DFT results

1. SnO2 (tin oxide) (I-42d, #122): the RPA on formation and cohesion (on r2SCAN's orbitals) (remark: from white Sn) formation energy E_f at the RPA level -1.47 eV/atom [experiment: SnO2 (rutile, P42/mnm): formation enthalpy -138.8 kcal/mol]
2. chalcopyrite ZnSiAs2: the RPA on formation and cohesion (on r2SCAN's orbitals) (remark: from grey As) formation energy E_f at the RPA level -0.27 eV/atom [experiment: formation enthalpy -92.9 kJ/mol]
3. HfZr2Se6 (hafnium zirconium selenide) (P-3m1, #164): the RPA on formation and cohesion (on r2SCAN's orbitals) (remark: from hcp Zr) formation energy E_f at the RPA level -1.49 eV/atom
4. LiCaP (lithium calcium phosphide) (Pnma, #62): the RPA on formation and cohesion (on r2SCAN's orbitals) formation energy E_f at the RPA level -1.16 eV/atom, E_coh (RPA) 3.27 eV/atom
5. PdSn (Pnma): the RPA on formation and cohesion (on r2SCAN's orbitals) (remark: from white Sn) formation energy E_f at the RPA level -0.61 eV/atom
6. rock-salt LaP (Fm-3m): the RPA on formation and cohesion (on r2SCAN's orbitals) formation energy E_f at the RPA level -1.70 eV/atom [experiment: formation enthalpy -72.2 kcal/mol (NaCl type)]
7. CaIn2SnN4 (calcium indium tin nitride) (I-42m, #121): the RPA on formation and cohesion (on r2SCAN's orbitals) (remark: from fcc In and white Sn) formation energy E_f at the RPA level -0.247 eV/atom
8. CaCu4In (F-43m): the RPA on formation and cohesion (on r2SCAN's orbitals) (remark: from fcc In) formation energy E_f at the RPA level -0.185 eV/atom
9. InGeTe3 (R-3, #148): the RPA on formation and cohesion (on r2SCAN's orbitals) formation energy E_f at the RPA level -0.257 eV/atom, E_coh (RPA) 2.85 eV/atom
10. cubic BaSnO3: the RPA on formation and cohesion (on r2SCAN's orbitals) (remark: from white Sn) formation energy E_f at the RPA level -2.54 eV/atom
11. ScCu4Sn (F-43m): the RPA on formation and cohesion (on r2SCAN's orbitals) (remark: from white Sn) formation energy E_f at the RPA level -0.239 eV/atom
12. SrLaIn (Pnma): the RPA on formation and cohesion (on r2SCAN's orbitals) (remark: from fcc In) formation energy E_f at the RPA level -0.42 eV/atom
13. MnGaGe (manganese gallium germanide) (P4/nmm, #129): the RPA on formation and cohesion (on r2SCAN's orbitals) (remark: from α-Mn) formation energy E_f at the RPA level -0.144 eV/atom
14. YMoN3 (yttrium molybdenum nitride) (R3c, #161): the RPA on formation and cohesion (on r2SCAN's orbitals) formation energy E_f at the RPA level -0.87 eV/atom, E_coh (RPA) 5.86 eV/atom
15. Y3Zr2N4 (yttrium zirconium nitride) (C2/m, #12): the RPA on formation and cohesion (on r2SCAN's orbitals) (remark: from hcp Zr) formation energy E_f at the RPA level -1.66 eV/atom
16. Ag2SnF7 (silver tin fluoride) (C2/c, #15): the RPA on formation and cohesion (on r2SCAN's orbitals) (remark: from white Sn) formation energy E_f at the RPA level -1.84 eV/atom